Sn2S3Se [P-1], 2D sheet, 1L; r2SCAN+rVV10; electron band mass: 0.35 m₀
MgPt6Sn [P4/mmm], Mg_Sn^{0}, 32-atom simulation cell, with respect to the elemental phases; DFT-r2SCAN; formation energy: -0.87 eV